At the transition-state theory on optB88-vdW//r2SCAN+rVV10 level, (dimethylamino)dimethyl(3,3,3-trifluoropropyl)silane adsorbed on a-Si3N4 slab terminated by NH2 (4.3 nm⁻²) and NH (4.3 nm⁻²) (1.16 nm² cell) (remark: not checked against measurements; one patch of a glass that a learned potential made; the slab has a lower form) shows an Arrhenius activation energy for molecular desorption (250 °C) of 0.95 eV, a common logarithm of k_des in s⁻¹ for the molecularly adsorbed species leaving intact at 150 °C of 7.4, a common logarithm of k_des in s⁻¹ for the molecularly adsorbed species leaving intact at 250 °C of 9.6, a common logarithm of k_des in s⁻¹ for the molecularly adsorbed species leaving intact at 350 °C of 11.1 and a common logarithm of k_des in s⁻¹ for the molecularly adsorbed species leaving intact at 450 °C of 12.1.
According to transition-state theory on optB88-vdW//r2SCAN+rVV10, ZrCl4 adsorbed on a full inhibitor layer of butanethiol (bound by BuSH → C4H9* + S* + ½ H2; 2.7 per nm²) on clean W(110) surface (1.48 nm² cell) (remark: not checked against measurements; with estimated vibrations) has an Arrhenius activation energy for molecular desorption (250 °C) of 1.11 eV, a common logarithm of k_des in s⁻¹ for the molecularly adsorbed species leaving intact at 150 °C of 4.4, a common logarithm of k_des in s⁻¹ for the molecularly adsorbed species leaving intact at 250 °C of 6.9 and a common logarithm of k_des in s⁻¹ for the molecularly adsorbed species leaving intact at 350 °C of 8.6.
According to transition-state theory on optB88-vdW//r2SCAN+rVV10, (1-ethyl-1,4-cyclohexadiene)(ethylbenzene)ruthenium adsorbed on a full inhibitor layer of (dimethylamino)trimethylsilane (bound by SiMe3(NMe2) + H* → SiC3H9* + C2H7N; 0.7 per nm²) on amorphous SiO2 with a methylated surface, used as a model of SiOCH, having 2.8 Si-CH3 and 1.4 OH per square nanometer (1.45 nm² cell) (remark: not checked against measurements; crowded by its periodic images; one patch of a glass that a learned potential made; the slab may have a lower form; with estimated vibrations) has an Arrhenius activation energy for molecular desorption (250 °C) of 0.99 eV, a common logarithm of k_des in s⁻¹ for the molecularly adsorbed species leaving intact at 150 °C of 7.3, a common logarithm of k_des in s⁻¹ for the molecularly adsorbed species leaving intact at 250 °C of 9.5 and a common logarithm of k_des in s⁻¹ for the molecularly adsorbed species leaving intact at 350 °C of 11.1.
According to transition-state theory on rev-vdW-DF2//r2SCAN+rVV10, MoCl5 adsorbed on a full inhibitor layer of 2,2,6,6-tetramethyl-3,5-heptanedione (enol) (bound by Hthd → C11H19O2* + ½ H2; 1.3 per nm²), less one molecule per cell, on clean Mo(110) surface (1.54 nm² cell) (remark: not checked against measurements; its electronic state is in doubt; with estimated vibrations) has an Arrhenius activation energy for molecular desorption (400 °C) of 6.59 eV, a common logarithm of k_des in s⁻¹ for the molecularly adsorbed species leaving intact at 250 °C of -45.4, a common logarithm of k_des in s⁻¹ for the molecularly adsorbed species leaving intact at 400 °C of -31.3 and a common logarithm of k_des in s⁻¹ for the molecularly adsorbed species leaving intact at 550 °C of -22.3.
At the transition-state theory on r2SCAN+rVV10 level, bis(ethylcyclopentadienyl)ruthenium adsorbed on a full inhibitor layer of acetic acid (bound by AcOH + OH* → C2H3O2* + H2O; 6.7 per nm²) on amorphous HfO2 surface with an OH density of 6.7 nm⁻² (1.19 nm² cell) (remark: not checked against measurements; one patch of a glass that a learned potential made; with estimated vibrations) shows an Arrhenius activation energy for molecular desorption (250 °C) of 0.64 eV, a log10 A (s⁻¹), molecular desorption, 250 °C of 18.2, a common logarithm of k_des in s⁻¹ for the molecularly adsorbed species leaving intact at 150 °C of 10.6, a common logarithm of k_des in s⁻¹ for the molecularly adsorbed species leaving intact at 250 °C of 12.1 and a common logarithm of k_des in s⁻¹ for the molecularly adsorbed species leaving intact at 350 °C of 13.0.
According to transition-state theory on optB88-vdW//r2SCAN+rVV10, RuO4 adsorbed on bare tetragonal W2N(001), of the β-Mo2N type (1.46 nm² cell) (remark: not checked against measurements; its electronic state is in doubt; the slab has a lower form) has an Arrhenius activation energy for molecular desorption (250 °C) of 10.17 eV, a common logarithm of k_des in s⁻¹ for the molecularly adsorbed species leaving intact at 150 °C of -102.7, a common logarithm of k_des in s⁻¹ for the molecularly adsorbed species leaving intact at 250 °C of -79.6, a common logarithm of k_des in s⁻¹ for the molecularly adsorbed species leaving intact at 350 °C of -63.9 and a common logarithm of k_des in s⁻¹ for the molecularly adsorbed species leaving intact at 450 °C of -52.5.
According to transition-state theory on optB88-vdW//r2SCAN+rVV10, (cyclopentadienyl)tris(dimethylamido)hafnium adsorbed on a full inhibitor layer of HCOOH (bound by HCOOH → CHO2* + ½ H2; 6.7 per nm²), less one molecule per cell, on clean Cu(111) surface (1.48 nm² cell) (remark: not checked against measurements; the inhibitors move aside, over an unknown barrier; with estimated vibrations) has an Arrhenius activation energy for molecular desorption (250 °C) of 1.21 eV, a common logarithm of k_des in s⁻¹ for the molecularly adsorbed species leaving intact at 150 °C of 5.1, a common logarithm of k_des in s⁻¹ for the molecularly adsorbed species leaving intact at 250 °C of 7.9 and a common logarithm of k_des in s⁻¹ for the molecularly adsorbed species leaving intact at 350 °C of 9.7.
According to transition-state theory on rev-vdW-DF2//r2SCAN+rVV10, (dimethylamino)trimethylsilane adsorbed on clean Co(0001) surface (0.84 nm² cell) (remark: this method missed its lab check on desorption) has an Arrhenius activation energy for molecular desorption (250 °C) of 0.77 eV, a common logarithm of k_des in s⁻¹ for the molecularly adsorbed species leaving intact at 150 °C of 9.2, a common logarithm of k_des in s⁻¹ for the molecularly adsorbed species leaving intact at 250 °C of 11.0, a common logarithm of k_des in s⁻¹ for the molecularly adsorbed species leaving intact at 350 °C of 12.2 and a common logarithm of k_des in s⁻¹ for the molecularly adsorbed species leaving intact at 450 °C of 13.0.
According to transition-state theory on rev-vdW-DF2//r2SCAN+rVV10, (cyclopentadienyl)tris(dimethylamido)hafnium adsorbed on a full inhibitor layer of 2,2,6,6-tetramethyl-3,5-heptanedione (enol) (bound by Hthd → C11H19O2* + ½ H2; 1.9 per nm²), less one molecule per cell, on clean Ru(0001) surface (1.57 nm² cell) (remark: not checked against measurements; with estimated vibrations) has an Arrhenius activation energy for molecular desorption (250 °C) of 1.96 eV, a common logarithm of k_des in s⁻¹ for the molecularly adsorbed species leaving intact at 150 °C of 0.5, a common logarithm of k_des in s⁻¹ for the molecularly adsorbed species leaving intact at 250 °C of 5.0 and a common logarithm of k_des in s⁻¹ for the molecularly adsorbed species leaving intact at 350 °C of 8.0.
At the transition-state theory on HSE06-D3(BJ)//r2SCAN+rVV10 level, MoCl5 adsorbed on a full inhibitor layer of pivalic acid (bound by tBuCOOH + OH* → C5H9O2* + H2O; 3.6 per nm²), less one molecule per cell, on amorphous Al2O3 surface with an OH density of 7.2 nm⁻² (1.11 nm² cell) (remark: not checked against measurements; one patch of a glass that a learned potential made; the slab has a lower form; with estimated vibrations) shows an Arrhenius activation energy for molecular desorption (400 °C) of 0.80 eV, a common logarithm of k_des in s⁻¹ for the molecularly adsorbed species leaving intact at 250 °C of 8.8, a common logarithm of k_des in s⁻¹ for the molecularly adsorbed species leaving intact at 400 °C of 10.5 and a common logarithm of k_des in s⁻¹ for the molecularly adsorbed species leaving intact at 550 °C of 11.6.
At the transition-state theory on rev-vdW-DF2//r2SCAN+rVV10 level, diethylzinc adsorbed on clean TiN(100) (1.16 nm² cell) (remark: not checked against measurements) shows an Arrhenius activation energy for molecular desorption (250 °C) of 0.83 eV, a common logarithm of k_des in s⁻¹ for the molecularly adsorbed species leaving intact at 150 °C of 7.4, a common logarithm of k_des in s⁻¹ for the molecularly adsorbed species leaving intact at 250 °C of 9.3, a common logarithm of k_des in s⁻¹ for the molecularly adsorbed species leaving intact at 350 °C of 10.6 and a common logarithm of k_des in s⁻¹ for the molecularly adsorbed species leaving intact at 450 °C of 11.5.
According to transition-state theory on optB88-vdW//r2SCAN+rVV10, tricarbonyl(2,3-dimethylbutadiene)ruthenium adsorbed on m-ZrO2(-111) hydroxylated with 4.5 bridging OH nm⁻² (1.33 nm² cell) (remark: not checked against measurements) has an Arrhenius activation energy for molecular desorption (250 °C) of 0.89 eV, a common logarithm of k_des in s⁻¹ for the molecularly adsorbed species leaving intact at 150 °C of 7.4, a common logarithm of k_des in s⁻¹ for the molecularly adsorbed species leaving intact at 250 °C of 9.4, a common logarithm of k_des in s⁻¹ for the molecularly adsorbed species leaving intact at 350 °C of 10.8 and a common logarithm of k_des in s⁻¹ for the molecularly adsorbed species leaving intact at 450 °C of 11.7.
According to transition-state theory on rev-vdW-DF2//r2SCAN+rVV10, HfCl4 adsorbed on a full inhibitor layer of bis(dimethylamino)dimethylsilane (bound by SiMe2(NMe2)2 + H* → SiC4H12N* + C2H7N; 2.0 per nm²) on amorphous TiO2 surface with an OH density of 4.1 nm⁻² (1.46 nm² cell) (remark: not checked against measurements; one patch of a glass that a learned potential made; with estimated vibrations) has an Arrhenius activation energy for molecular desorption (250 °C) of 0.91 eV, a common logarithm of k_des in s⁻¹ for the molecularly adsorbed species leaving intact at 150 °C of 7.0, a common logarithm of k_des in s⁻¹ for the molecularly adsorbed species leaving intact at 250 °C of 9.1 and a common logarithm of k_des in s⁻¹ for the molecularly adsorbed species leaving intact at 350 °C of 10.5.
At the transition-state theory on optB88-vdW//r2SCAN+rVV10 level, GeH4 adsorbed on amorphous Si2N2O surface model with NH2, OH and NH groups at respective areal densities of 1.7, 3.4 and 3.4 nm⁻² (1.18 nm² cell) (remark: not checked against measurements; one patch of a glass that a learned potential made; the slab has a lower form) shows an Arrhenius activation energy for molecular desorption (250 °C) of 0.22 eV, a common logarithm of k_des in s⁻¹ for the molecularly adsorbed species leaving intact at 150 °C of 11.5, a common logarithm of k_des in s⁻¹ for the molecularly adsorbed species leaving intact at 250 °C of 12.1, a common logarithm of k_des in s⁻¹ for the molecularly adsorbed species leaving intact at 350 °C of 12.4 and a common logarithm of k_des in s⁻¹ for the molecularly adsorbed species leaving intact at 450 °C of 12.6.
At the transition-state theory on r2SCAN+rVV10 level, bis(cyclopentadienyl)dihydridomolybdenum adsorbed on Cu2O(100) slab with 5.6 bridge-bonded OH per nm² (native Cu oxide model) (1.43 nm² cell) (remark: not checked against measurements) shows an Arrhenius activation energy for molecular desorption (250 °C) of 0.96 eV, a log10 A (s⁻¹), molecular desorption, 250 °C of 17.1, a common logarithm of k_des in s⁻¹ for the molecularly adsorbed species leaving intact at 150 °C of 5.6, a common logarithm of k_des in s⁻¹ for the molecularly adsorbed species leaving intact at 250 °C of 7.9, a common logarithm of k_des in s⁻¹ for the molecularly adsorbed species leaving intact at 350 °C of 9.3 and a common logarithm of k_des in s⁻¹ for the molecularly adsorbed species leaving intact at 450 °C of 10.4.
At the transition-state theory on optB88-vdW//r2SCAN+rVV10 level, tricarbonyl(trimethylenemethane)ruthenium adsorbed on wurtzite CoO(0001) with 5.7 bridging OH per nm² (a model of cobalt's native oxide) (1.40 nm² cell) (remark: not checked against measurements; this method nearly closes the oxide's gap) shows an Arrhenius activation energy for molecular desorption (250 °C) of 0.55 eV, a common logarithm of k_des in s⁻¹ for the molecularly adsorbed species leaving intact at 150 °C of 10.5, a common logarithm of k_des in s⁻¹ for the molecularly adsorbed species leaving intact at 250 °C of 11.7, a common logarithm of k_des in s⁻¹ for the molecularly adsorbed species leaving intact at 350 °C of 12.6 and a common logarithm of k_des in s⁻¹ for the molecularly adsorbed species leaving intact at 450 °C of 13.2.
According to transition-state theory on rev-vdW-DF2//r2SCAN+rVV10, MoCl5 adsorbed on a full inhibitor layer of acetic acid (bound by AcOH + OH* → C2H3O2* + H2O; 3.9 per nm²) on amorphous Ta2O5 surface with an OH density of 4.7 nm⁻² (1.27 nm² cell) (remark: not checked against measurements; one patch of a glass that a learned potential made; the slab has a lower form; with estimated vibrations) has an Arrhenius activation energy for molecular desorption (400 °C) of 1.11 eV, a common logarithm of k_des in s⁻¹ for the molecularly adsorbed species leaving intact at 250 °C of 6.2, a common logarithm of k_des in s⁻¹ for the molecularly adsorbed species leaving intact at 400 °C of 8.6 and a common logarithm of k_des in s⁻¹ for the molecularly adsorbed species leaving intact at 550 °C of 10.1.